Formula; Case; Method; Remark; Isotropic ²⁹Si hyperfine coupling a [MHz]; Axial ²⁹Si hyperfine coupling b (A∥ = a + 2b) [MHz]
diamond cubic Si; Sc in an interstitial position (Sc_{i}), charge +1, spin 1, about C3v symmetry, nucleus: Si with 4 Si at 2.32 to 2.49 Å and 1 Sc at 2.51 Å, 2.51 Å from the atom with the most spin, mean of 3 alike; DFT-HSE06; "the ground state is unsure; the isotropic part lacks core polarization"; -25.7; -1.89